Computed values

## N1 W2 (I4_1/amd), Ni at the N position (NiN)
r²SCAN results
partial charge on nickel from Bader analysis: -0.91 e
Ni magnetic moment: 0 Bohr magnetons
Ω_rel: 10.4 Å^3
d_min(Ni-W): 2.17 Å

## Re_3 on clean AlN(10-10), most stable structure that is 3D or stands on the surface
r2SCAN+rVV10 results
shortest Re-Re distance in the cluster: 2.29 Å
shortest bond length to surface N: 2.08 Å
net Bader charge of the cluster: -0.30 e
m_s of the cluster (Hirshfeld, net): 0.8 Bohr magnetons
adhesion energy relative to the free cluster frozen in its supported geometry (positive = bound): 7.12 eV

## Pca2₁ ZrO2 with 6.25% Er on cation sites, compensated by vacancies on 1.56% of O sites, (111)-oriented film at -2% epitaxial strain, biaxial, one Zr30Er2O63 special quasirandom structure, uniform switching in which polar layers become spacers and vice versa
HSE06 on r2SCAN+rVV10 geometries results
remark: 4f levels left out
theoretical E_gap (at the transition state): 5.1 eV

## non-crystalline In-Ga oxide of metal composition In:Ga = 1:5, 17 O atoms (those within 4 Å of the defect) at an O vacancy holding two H (charge 0; as two H on metals; the missing O was bonded to 3 Ga; nearest metals Ga at 1.9 Å, Ga at 1.9 Å, Ga at 2.1 Å, Ga at 3.1 Å and Ga at 3.6 Å)
r²SCAN results
remark: not checked against measurements; a learned potential made the glass
mean initial-state ΔE_B(O 1s) relative to the same atoms with no defect: -0.01 eV

## As1 Ta1 (I4_1md), unsupported (001) film with a thickness of 1.17 nm, made, 8 atomic planes, different top and bottom terminations (top: Ta), ordered array of 8.4 N adatoms per nm² on the upper surface, at 300 K, current flow in the poorer-conducting in-plane ⟨100⟩ direction
RPBE on rescaled r2SCAN geometries results
remark: not checked against measurements
ballistic conductance per unit width at E − E_F = -0.2 eV: 6.64 G₀/nm
ballistic conductance per unit width at E − E_F = -0.1 eV: 6.95 G₀/nm
ballistic conductance per unit width at E − E_F = +0.1 eV: 3.59 G₀/nm
ballistic conductance per unit width at E − E_F = +0.2 eV: 2.72 G₀/nm

## surface-hydroxylated α-Al2O3(0001) with bridge-bonded OH at an areal density of 15.3 nm⁻², band of the bend of OH bonded to two Al (mixed with the bend of OH bonded to two Al and Ti; the 3rd highest in wavenumber of 3 such; 2 modes per cell) at the reacting site after the step O-SiMe3* + TiCl4 → O-TiCl3* + SiMe3Cl (earlier: SiMe3(NMe2) binds at O-H and loses NMe2 as HNMe2), 1.4 nm² surface cell
rev-vdW-DF2 results
remark: such values missed their lab check in r2SCAN+rVV10; the product may have lower forms; less sure, as it couples to atoms that were held
mean harmonic wavenumber weighted by IR intensity: 800 cm^-1

## bare RuAl(110), etch step CF4(g) → CF3 (on 2 Ru) + F (on 1 Al and 1 Ru) (CF4 breaking its C-F bond), 1.00 nm² cell
rev-vdW-DF2//r2SCAN+rVV10 results
remark: not checked against measurements; its electronic state is in doubt; r2SCAN+rVV10's magnetism here may be an artefact
pre-reaction adsorption energy, negative for a bound state: -0.14 eV
reaction energy from the separated reactants to the product: -1.18 eV

## pristine TiN(100), surface Ti atom (bonded to 5 N, and to C of the adsorbate; 0.1 Å above the adsorbate-free surface's top heavy atom) beside the adsorbed product of the step AlEt3 → AlEt2* + Et*, adsorption density 0.86 nm⁻²
r2SCAN+rVV10 results
remark: the product may have lower forms
length of the shortest titanium–nitrogen bond: 2.11 Å
longest Ti–N bond: 2.27 Å
Ti–C bond length to the adsorbate: 2.17 Å

## Cu (Fm-3m), Si adatom on the (111) surface, surface: vicinal (332) (unreconstructed), step: B (close-packed, triangular microfacet), terrace width: 11.7 Å, coverage: 1 Si/7.6 Å of step, adsorption site: mid-terrace, coordination: 3 Cu_terrace
r2SCAN+rVV10 on rescaled PBEsol geometries results
remark: not checked against measurements
energy relative to the most stable terrace site: 0.03 eV

## polar orthorhombic (Pca21) HfO2 with Sc on 3.12% of the cation sites and P on 3.12% of the cation sites, stress-free, one quasi-random Hf30ScPO64 cell
r²SCAN results
remark: not checked against measurements
⟨ε_∞⟩: 4.64

## BH2(ads) on Mo(110) with an initial acetylacetonate coverage of 2.3 per nm², 1.75 nm² cell, acac: acetylacetonate
r2SCAN+rVV10//rev-vdW-DF2 results
remark: the same calculation in rev-vdW-DF2 missed its lab check on clean surfaces; the layer rearranges into a higher form than its reference, and a lower one may exist; the layer has a lower arrangement that the search missed; the clean surface's cell may differ in width
change in adsorption energy relative to the clean surface (positive = weaker binding): 0.11 eV

## ferroelectric LiNbO3 (R3c), vanadium (V, which isn't a vacancy) on Li's site
DD-RSH-CAM results
remark: this method missed its lab check on levels
free-to-bound emission linewidth at 300 K (electron capture in charge state +3): 0.82 eV

## interstitial O near the SiO2/Si(111) interface, located 2.9 Å inside the amorphous SiO2 layer from interface 1, coordinated by 1 O + 1 Si at charge 0 and by 2 Si at charge -2
HSE results
remark: one site in one model; includes a wider rearrangement of the stack; this method missed its lab check
0/-2 CTL with respect to the VBM of Si: 0.12 eV
separation of the Si conduction-band bottom from the 0/-2 charge-state transition level, E_CBM − ε: 1.00 eV
(0/-2) charge transition level above the VBM of amorphous SiO2: 3.66 eV
trap depth below the conduction band of amorphous SiO2, 0/-2 transition: 3.81 eV

## β-Si3N4 (P63/m), Rh on Si's site, charge 0, spin 1/2, about Cs symmetry, nucleus: N with 3 Si at 1.72 Å, 4.41 Å from the atom with the most spin
DD-PBE0 on HSE06 geometries results
¹⁴N isotropic hyperfine coupling constant: 3.99 MHz
¹⁴N anisotropic hyperfine constant b (A∥ = a + 2b): 0.96 MHz
e²Qq/h (¹⁴N): -2.20 MHz
spin density integrated over the atom's Voronoi cell: 0.017 electrons

## bixbyite In2O3 (Ia-3), Bi on In's site, charge +1, spin 1/2, on the In site with 6 O at a mean 2.19 Å, about C2 symmetry, nucleus: O with 3 In at 2.17 to 2.26 Å and 1 Bi at 2.23 Å, 2.23 Å from the atom with the most spin, mean of 2 alike
HSE results
remark: the sign means little, as η is near 1
quadrupolar coupling constant χ of oxygen-17: -2.51 MHz
asymmetry parameter η: 0.96

## gaseous GeMe2(NH2)2, name: diaminodimethylgermane
G0W0@ωB97X-D3(BJ)//ωB97X-D3(BJ) results
binding energy of occupied level 1, counted from the highest, with levels of like energy grouped: 9.1 eV
binding energy of occupied level 2, counted from the highest, with levels of like energy grouped: 10.5 eV
binding energy of occupied level 3, counted from the highest, with levels of like energy grouped: 10.9 eV
binding energy of occupied level 4, counted from the highest, with levels of like energy grouped: 11.5 eV
binding energy of occupied level 5, counted from the highest, with levels of like energy grouped: 13.1 eV
binding energy of occupied level 6, counted from the highest, with levels of like energy grouped: 14.0 eV

## bixbyite Y2O3, Hf at the Y position next to a missing O atom (HfY–VO), lowest-energy configuration for each charge state
HSE results
remark: not checked against measurements
trace of the relaxation volume tensor for q = -1, E_F at the VBM: 0.1 Å^3
relaxation volume in charge state -1 with the Fermi level at the conduction band minimum: -4.5 Å^3
minimum dE_f/dε over defect orientations for biaxial tensile strain in the (001) plane, q = -1, E_F at the VBM: -8 meV/%
upper bound over defect orientations of the formation energy change per unit tensile biaxial strain in the (001) plane, charge -1, Fermi level at VBM: 7 meV/%
rate of change of the formation energy with uniaxial-stress tensile strain along [110], q = -1, Fermi energy at the valence band edge, lowest value over orientations: -32 meV/%
strain coefficient of the formation energy (tension positive) for uniaxial loading along [110] with free lateral relaxation, most positive over orientations, charge -1, Fermi level at E_V: 38 meV/%

## stibnite Sb2S3, Ti in an interstitial position (Ti(i)), Δμ_i = 0 for all elements, relative to the elemental phases
rev-vdW-DF2 with HSE06 band edges results
remark: a lower state may be missing; not checked against measurements
formation energy with the Fermi level at midgap: -1.59 eV
favored charge state for the Fermi level at the gap center: 4 e

## unsaturated Si bond (backing atoms Ge, Ge, O) in the vicinity of the boundary between HfO2/SiO2 and Si0.75Ge0.25(001) constrained to the Si in-plane lattice parameter, 0.4 Å into the Si0.75Ge0.25 from interface 4, the lower (001) face of Si0.75Ge0.25 against SiO2, total charge 0, reaction: Si-H + H2S → Si-SH + H2
r2SCAN+rVV10 results
remark: one path at one site in one model; the products have a lower arrangement; not checked against measurements
product-state energy referenced to the isolated neutral passivated defect and gaseous H2S: -0.36 eV

## second transition structure in the reaction where HF cleaves the Si–N bond of Si(NH2)3–NH2 (a molecular model of silicon nitride) in water, no further explicit waters, etchant at 1 mol/L, associative path; at this point: Si-N breaks
B3LYP-D4/C-PCM results
silicon–nitrogen separation along the bond to the leaving group: 2.758 Å
absolute value of the imaginary frequency: 128 cm^-1

## aqueous [Fe(C2H4NO2)3] complex, distorted octahedral, sextet, ligand bound by 3 amine N and 3 carboxyl O; ligand, in any protonation state: glycinate
B3LYP-D4/C-PCM with no outer waters results
N–H bond length of the H with the most positive partial charge: 1.023 Å
E_ZPE: 553.3 kJ mol⁻¹
number of atoms coordinated to Fe: 6

## Sn diffusion along the Σ7 (21-30)[0001] symmetric tilt grain boundary in hcp Ru
RPBE results
remark: the same calculation in r2SCAN missed its lab check
segregation energy relative to the most stable site in bulk Ru (negative = favourable): -1.50 eV

## reaction of MoO2F2 with H2O2 to form MoO2(OOH)F and HF in the gas phase
transition-state theory with Eckart tunneling on r2SCAN-D4//ωB97X-D3(BJ) results
remark: the same calculation in ωB97M-V missed its lab check on rates
log10 k_HPL at 100 °C (k in cm³/molecule/s): -16.3
log10 k_HPL at 200 °C (k in cm³/molecule/s): -15.9
log10 k_HPL at 300 °C (k in cm³/molecule/s): -15.6
log10 k_HPL at 400 °C (k in cm³/molecule/s): -15.4

## N(CH3)2* → CH3NCH2* + H* on η2-CuAl(001) (Al/Cu-terminated, axis convention b < c < a)
harmonic transition-state theory on r2SCAN+rVV10//rev-vdW-DF2 results
remark: the same calculation in rev-vdW-DF2 missed its lab check on barriers; the barrier may be too low, as DFT didn't follow the whole path
decadic logarithm of the forward rate coefficient in s⁻¹ at 200 °C: 5.6
decadic logarithm of the forward rate coefficient in s⁻¹ at 300 °C: 6.9
decadic logarithm of the forward rate coefficient in s⁻¹ at 400 °C: 7.9
common logarithm of the rate constant of the back reaction in s⁻¹ per site, at 300 °C and unit coverages: 8.2

## amorphous Ga-Zn oxide (Ga:Zn = 1:5), Zn atom (neighbours O at 1.90, 1.92, 1.96 and 2.38 Å; nearest metal Zn at 2.58 Å; 2.24 Å from the defect) at an O vacancy (charge +2; the missing O was bonded to 4 Zn; nearest metals Zn at 1.6 Å, Zn at 1.9 Å, Zn at 2.2 Å, Zn at 2.5 Å and Zn at 3.1 Å)
HSE06 on r2SCAN geometries results
remark: such values missed their lab check; a learned potential made the glass; includes a lasting rearrangement of the glass
⁶⁷Zn quadrupole coupling constant (C_Q): 44.1 MHz
electric field gradient asymmetry parameter: 0.40

## intermediate of the gas-phase ligand exchange Ta((CH3)3CN)(N(CH3)2)3 + SiH2I2 → Ta((CH3)3CN)(N(CH3)2)2I + SiH2IN(CH3)2, spin multiplicity 1, containing both the breaking and the forming bonds
ωB97X-D3(BJ) results
silicon–nitrogen distance for the bond that the reaction forms: 1.94 Å
Mayer bond index of the Si-N bond that the reaction creates: 0.67

## wurtzite CdSe (P6_3mc), vanadium at the Cd position
HSE results
remark: this method missed its lab check on levels
ZPL (h⁺ capture at q = 0): 1.26 eV
reorganization energy for hole capture by the q = 0 defect: 0.42 eV
average phonon energy for hole capture in charge state 0: 21 meV
Huang–Rhys factor (lower bound) for hole capture in the 0 charge state: 19.7
classical barrier for nonradiative hole capture in charge state 0: 0.43 eV
vertical emission energy for radiative hole capture by the 0 state: 0.85 eV

## elementary step *Zn(C2H5)2Cl + *WO2Cl → *WO2(C2H5)Cl + *Zn(C2H5)Cl on the W(110) surface
harmonic transition-state theory on RPBE//rev-vdW-DF2 results
remark: a bond is so stretched that an adsorbate may be little more than its pieces; the barrier may be far too high, as the path may not begin at the reactant's lowest pose; the path may not begin at the reactant's pose; only an estimate, as no saddle converged; a reactant or product has no intact minimum
log10(k_f/s⁻¹) at 200 °C, per site at unit coverages: 7.8
log10(k_f/s⁻¹) at 300 °C, per site at unit coverages: 8.6
log10(k_f/s⁻¹) at 400 °C, per site at unit coverages: 9.2

## tetragonal rutile SnO2, Pd at the Sn position (PdSn), M_tot = 0 μ_B at q = 0, M_tot = 1 μ_B at q = -1
HISS + one-dimensional multiphonon theory with HSE06 coupling results
remark: the carrier changes its orbital on the way; from an extrapolated curve; such values missed their lab check badly, and real capture can be far faster
electron capture cross section by direct multiphonon emission at 300 K for the defect in charge state 0: 1.3e-15 cm²

## SrF2 (Fm-3m), (110) surface, fluorite-type structure, 16.4 Å slab, with a stepped cut in a cell of 4.09 × 11.58 Å, for the Sr atom 2.04 Å below the outermost atom
r²SCAN results
QTAIM atomic charge: 1.72 e
d_min(Sr-F): 2.438 Å

## cubic diamond (C), W at a substitutional site (WC), neutral defect with 2 unpaired electrons
PBEsol (partly with r2SCAN force constants) + T-matrix results
remark: not checked against measurements; leaves out scattering by the defect's spin or reorientation; from a small supercell, whose images affect the defect strongly
ν_res, lowest resonant scattering frequency of phonons, sharp or broad, from phase shifts: 4.1 THz

## EtSH adsorbed on GaAs(110), with one OH on each top Ga and one H on each top As, molecular adsorbate, areal density 0.74 nm⁻²
r2SCAN+rVV10 results
remark: the surface is metastable, as it has a lower form; at best metastable, as a reacted form is lower in r2SCAN+rVV10
deformation energy of the surface: 0.03 eV
adsorbate deformation energy: 0.02 eV
ΔE_int of the deformed adsorbate and slab: -0.61 eV
nonlocal correlation contribution to the adsorption energy (dispersion): -0.21 eV